First-principles data

According to DFT-r2SCAN, melt-quenched amorphous In–Si–Sn–Ga–O (21.6 at.% In, 8.6 at.% Si, 4.9 at.% Sn, 2.2 at.% Ga and 62.7 at.% O) (remark: a learned potential made the glass) has a static dielectric constant ε0 of 12.8.
At the r²SCAN+rVV10 level, amorphous Hf72Mg23Sc5 oxide (remark: a learned potential made the glass) shows a mass density (ρ) of 8.184 g/cm³, a Young's modulus of 144 GPa, an average cation coordination number of 6.01, an average bond distance of 2.093 Å and a formation energy per atom (E_form) of -3.60 eV atom⁻¹.
At the r²SCAN+rVV10 level, melt-quenched amorphous Sn–Ge–In–O (17.9 at.% Sn, 10.3 at.% Ge, 6.2 at.% In and 65.6 at.% O) (remark: a learned potential made the glass) shows a mass density (ρ) of 6.117 g/cm³, a Young's modulus of 115 GPa, an average cation coordination number of 5.53, an average bond distance of 2.017 Å and a formation energy per atom (E_form) of -1.74 eV atom⁻¹.
At the DFT-r2SCAN level, amorphous Ge32Sb27Se41 (remark: a learned potential made the glass) shows a static dielectric constant ε0 of 24.9.
At the r²SCAN with HSE06's shift level, melt-quenched amorphous SiC₀.₂₈₂ (ρ = 2.419 g/cm³) (remark: a learned potential made the glass; this method failed a lab check: refractive index) shows a refractive index at a wavelength of 633 nm of 3.786.
According to r²SCAN+rVV10, amorphous Al77Nb23 oxide (remark: a learned potential made the glass) has a mass density (ρ) of 3.707 g/cm³, a Young's modulus of 132 GPa, an average cation coordination number of 4.87, an average bond distance of 1.856 Å and a formation energy per atom (E_form) of -3.11 eV atom⁻¹.
According to r²SCAN+rVV10, melt-quenched amorphous Zn–Al–Ga–O (30.9 at.% Zn, 11.5 at.% Al, 3.7 at.% Ga and 53.8 at.% O) (remark: a learned potential made the glass) has a mass density (ρ) of 4.854 g/cm³, a Young's modulus of 104 GPa, an average cation coordination number of 4.20, an average bond distance of 1.924 Å and a formation energy per atom (E_form) of -2.07 eV atom⁻¹.
According to r²SCAN+rVV10, melt-quenched amorphous In₂₅.₅Zn₈.₅Sn₆.₅O₅₉.₆ (remark: a learned potential made the glass) has a mass density (ρ) of 6.665 g/cm³, a Young's modulus of 106 GPa, an average cation coordination number of 5.42, an average bond distance of 2.118 Å and a formation energy per atom (E_form) of -1.74 eV atom⁻¹.
According to r²SCAN with HSE06's shift, melt-quenched amorphous Ta–Zn–O (24.2 at.% Ta, 7.6 at.% Zn and 68.2 at.% O) (remark: a learned potential made the glass) has a calculated Tauc gap of 4.69 eV and a refractive index at a wavelength of 633 nm of 2.121.
According to r²SCAN with HSE06's shift, melt-quenched amorphous SnGeSbSe (atomic ratio Sn:Ge:Sb:Se = 10:10:22:58) (remark: a learned potential made the glass) has a refractive index at a wavelength of 1550 nm of 3.246.
At the r²SCAN+rVV10 level, melt-quenched amorphous Hf–Zr–Bi–O (18.3 at.% Hf, 11.9 at.% Zr, 3.7 at.% Bi and 66 at.% O) (remark: a learned potential made the glass) shows a mass density (ρ) of 8.075 g/cm³, a Young's modulus of 139 GPa, an average cation coordination number of 6.36, an average bond distance of 2.139 Å and a formation energy per atom (E_form) of -3.47 eV atom⁻¹.
At the r²SCAN with HSE06's shift level, melt-quenched amorphous GeSbSe (atomic ratio Ge:Sb:Se = 25:10:65) (remark: a learned potential made the glass; this method failed a lab check: Tauc gap, between like materials) shows a calculated Tauc gap of 1.77 eV.
According to r²SCAN+rVV10, melt-quenched amorphous C:H (84 at.% C and 16 at.% H, ρ = 2.321 g/cm³) (remark: a learned potential made the glass) has a Young's modulus of 291 GPa, a CN_avg of 3.24, an average bond distance of 1.457 Å, a formation energy per atom (E_form) of 0.432 eV atom⁻¹ and a P of 5.4 GPa.
At the r²SCAN with HSE06's shift level, amorphous In38Sn35Ge15W12 oxide (remark: a learned potential made the glass) shows a calculated Tauc gap of 3.15 eV and a refractive index at a wavelength of 633 nm of 2.042.
At the r²SCAN with HSE06's shift level, melt-quenched amorphous Ti–Al–Hf–O (14.6 at.% Ti, 14.3 at.% Al, 6.8 at.% Hf and 64.3 at.% O) (remark: a learned potential made the glass) shows a calculated Tauc gap of 4.25 eV and a refractive index at a wavelength of 633 nm of 2.051.
According to DFT-r2SCAN, melt-quenched amorphous GeTeSe (atomic ratio Ge:Te:Se = 40:21:39) (remark: a learned potential made the glass) has a static dielectric constant ε0 of 16.0.